Computed values

Crystal  Symmetry  System  Method  Substitutional energy [eV]
Cd$_3$Mg$_3$Se$_8$Zn$_2$  No. 81  antimony-on-cadmium substitution (site 2 of 2), 1 in 6  r²SCAN  3.21